First-principles data

P-type conduction in Cs₂SnI₆ double perovskite was studied in HSE06+SOC, where its highest power factor over relaxation time (300 K) equals 8.9 ×10¹⁰ W/(m K² s), its highest power factor over relaxation time (600 K) equals 23 ×10¹⁰ W/(m K² s) and its highest power factor over relaxation time (900 K) equals 33 ×10¹⁰ W/(m K² s).
Ti4GeN3 [P63/mmc] was studied in r2SCAN meta-GGA, where its superconducting temperature at other mu star (0.10) equals 5.8 K and its superconducting temperature at other mu star (0.16) equals 2.1 K.
Within r2SCAN meta-GGA, SmPS₄ [I4₁/acd] (300 K) is found to have a frequency below which heat is carried (50%) of 31 cm-1 and a frequency below which heat is carried (90%) of 60 cm-1.
Within r2SCAN meta-GGA, YBi₂O₄Cl [P4/mmm] (300 K) is found to have a median free path (heat carriers) of 28 nm, a median speed (heat carriers) of 2.3 km/s and a median lifetime (heat carriers) of 13 ps.
Within r2SCAN+U and HSE06, Cs₂CrF₆ [Fm3̄m] is found to have a strongest infrared line of 600 cm-1, a strongest infrared line's intensity of 1523 km/mol, a total infrared intensity of 1886 km/mol and a highest polar longitudinal frequency of 655 cm-1.
Within r2SCAN meta-GGA, LaNb₇O₁₂ [P2₁/c] is found to have a nearest neighbours (Nb–O) of 1.95 Å and a nearest neighbours (La–O) of 2.41 Å.
Within r2SCAN and r2SCAN+rVV10, Ba₂CuO₂Br [R3̄m] is found to have a static dielectric constant of 8.0.
Within r2SCAN meta-GGA, RbNbTe2 [P-6m2] is found to have a rms displacement along one axis (Rb, 0 K) of 5.0 pm, a rms displacement along one axis (Rb, 300 K) of 12.5 pm, a rms displacement along one axis (Nb, 0 K) of 3.6 pm, a rms displacement along one axis (Nb, 300 K) of 8.0 pm, a rms displacement along one axis (Te, 0 K) of 3.6 pm and a rms displacement along one axis (Te, 300 K) of 8.7 pm.
Cu₂In₂O₅ [Pna2₁] was studied in r2SCAN meta-GGA, where its rms displacement at 298 K (Cu, a) equals 0.068 Å, its rms displacement at 298 K (Cu, b) equals 0.094 Å, its rms displacement at 298 K (Cu, c) equals 0.067 Å, its rms displacement at 298 K (In, a) equals 0.069 Å, its rms displacement at 298 K (In, b) equals 0.065 Å and its rms displacement at 298 K (In, c) equals 0.068 Å.
monoclinic NiP₂ (600 K) was studied in r2SCAN meta-GGA, where its lattice thermal conductivity equals 20 W/(m K), its isotopically pure lattice thermal conductivity equals 20 W/(m K), its lattice thermal conductivity in 100 nm grains equals 12 W/(m K), its lattice thermal diffusivity equals 7.4 mm²/s, its isochoric heat capacity equals 2.68 MJ/(m³ K) and its heat capacity weighted anharmonic linewidth percent of frequency equals 0.89.
Within r2SCAN+SOC, electrons in AgMoO3F [P21/m] is found to have a highest power factor over relaxation time (300 K) of 20 ×10¹⁰ W/(m K² s), a highest power factor over relaxation time (600 K) of 34 ×10¹⁰ W/(m K² s) and a highest power factor over relaxation time (900 K) of 34 ×10¹⁰ W/(m K² s).
ZnSnAsP [I2₁2₁2₁] was studied in r2SCAN meta-GGA, where its electron Frohlich coupling equals 0.064, its electron polaron binding equals 2.3 meV, its electron polaron mass equals 0.061 m_e, its hole Frohlich coupling equals 0.160, its hole polaron binding equals 5.7 meV and its mean longitudinal polar phonon equals 36 meV.
YBiSe₃ [R3m] was studied in r2SCAN+rVV10, where its mean on site force constant (Y) equals 127 N/m, its mean on site force constant (Bi) equals 96 N/m and its mean on site force constant (Se) equals 87 N/m.
Na₂V(SO₄)F₃ [P1̄] was studied in r2SCAN+U, where its net magnetic moment equals 0.00 μB/atom.
Within r2SCAN+SOC, electrons in the conduction band of NaLi₂BP₂O₈ [P1̄] is found to have a highest power factor over relaxation time (300 K) of 3.2 ×10¹⁰ W/(m K² s), a highest power factor over relaxation time (600 K) of 8.8 ×10¹⁰ W/(m K² s) and a highest power factor over relaxation time (900 K) of 16 ×10¹⁰ W/(m K² s).
HfSn [P213] was studied in PBEsol+SOC, where its plasma energy equals 3.1 eV, its root mean square Fermi speed equals 0.29 ×10⁶ m/s, its coupling weighted logarithmic mean phonon energy equals 6.3 meV, its coupling weighted root mean square phonon energy equals 9.8 meV, its lambda times mean square phonon energy equals 110 meV² and its phonon energy below which half of lambda lies equals 7.5 meV.
Mg3VO4 [P2/c] was studied in r2SCAN+U, where its rms displacement along one axis at 298 K (Mg) equals 0.064 Å, its rms displacement along one axis at 298 K (V) equals 0.055 Å and its rms displacement along one axis at 298 K (O) equals 0.064 Å.
Within r2SCAN meta-GGA, VS [Cmcm] is found to have a thermal pressure at 300 K (a) of 2.7 MPa/K, a thermal pressure at 300 K (b) of 2.7 MPa/K and a thermal pressure at 300 K (c) of 3.3 MPa/K.
Ge₃Si [P4̄m2] (300 K) was studied in r2SCAN meta-GGA, where its lattice thermal conductivity equals 55 W/(m K), its isotopically pure lattice thermal conductivity equals 64 W/(m K), its lattice thermal conductivity in 100 nm grains equals 17 W/(m K), its lattice thermal diffusivity equals 33 mm²/s, its isochoric heat capacity equals 1.68 MJ/(m³ K) and its heat capacity weighted anharmonic linewidth percent of frequency equals 0.33.
Within r2SCAN meta-GGA, B2 ScIr [Pm3̄m] is found to have a vibrational free energy (50 K) of 33 meV/atom, a vibrational free energy (100 K) of 30 meV/atom, a vibrational free energy (200 K) of 13 meV/atom, a vibrational free energy (298 K) of -15 meV/atom, a vibrational free energy (600 K) of -143 meV/atom and a vibrational free energy (1000 K) of -372 meV/atom.
Within r2SCAN+U, NiSn(PO₄)₂ [P2₁/m] (300 K) is found to have a lattice thermal conductivity within one 100 nm grain (a) of 4.4 W/(m K), a lattice thermal conductivity within one 100 nm grain (b) of 5.1 W/(m K) and a lattice thermal conductivity within one 100 nm grain (c) of 3.6 W/(m K).
Within r2SCAN meta-GGA, MgZrWO₆ [P4₂nm] is found to have a highest polar longitudinal frequency of 869 cm-1.
TlGaTe₂ [I4/mcm] was studied in r2SCAN+rVV10, where its formation energy equals -0.44 eV/atom.
Within r2SCAN meta-GGA, cubic Ti₂C is found to have a nearest neighbours (Ti–C) of 2.10 Å.